First-principles data

[PBEsol] CaSrO4 (I422): formation energy from the elements = -1.9 eV per atom
[PBEsol] GeSb2O6 (P-31m): formation energy from the elements = -1.4 eV per atom
[PBE] RuNiSi3 (I4mm): formation energy from the elements = -0.2 eV per atom
[SevenNet-0 (machine-learned potential)] Au6AsPO8 (P23): formation energy from the elements = -0.5 eV per atom
[PBE+D3] CdHgH3F (Amm2) (remark: doubtful: it includes the strain energy of another functional's geometry): formation energy from the elements = -0.2 eV per atom
[r2SCAN] SnGeTe2 (P4/mmm): formation energy from the elements = -0.1 eV per atom
[PBE+D4] In2NP (Pmc2_1): formation energy from the elements = 0.0 eV per atom
[PBE] Mg4Cd4S5Se3 (R3m) (remark: doubtful: it includes the strain energy of another functional's geometry): formation energy from the elements = -1.0 eV per atom